DFT results

Compound  System  Method  Remark  Result
bare (0001)-oriented ruthenium surface  surface Ru atom (bonded to H and 9 Ru; level with the adsorbate-free surface's top heavy atom; one of 4 alike) beside reacted Ru(EtCp)2 (split into C14H16Ru (on Ru) and 2 × H (on Ru)), adsorbed at an areal density of 0.99/nm²  RPBE ΔSCF on r2SCAN+rVV10 geometries  its lab check passed, but had no case like this; other products may be lower  Ru 3d5/2 binding energy (referenced to the Fermi level, calibrated to one measured line) 279.65 eV; XPS chemical shift of Ru 3d5/2 from the substrate component -0.35 eV
bare, unpassivated (110) RuAl  surface Ru atom (bonded to 6 Al and 4 Ru, and to Cl and Mo of the adsorbate; 0.3 Å above the adsorbate-free surface's top heavy atom) beside intact adsorbed MoO2Cl2, adsorbed at an areal density of 1.00/nm²  PBEsol ΔSCF on r2SCAN+rVV10 geometries  its lab check passed, but had no case like this; partly dissociated, with a bond stretched by over 18%; its calibration, in a metal, may not carry over; at best metastable, as a reacted form is lower  Ru 3d5/2 binding energy (referenced to the Fermi level, calibrated to one measured line) 279.17 eV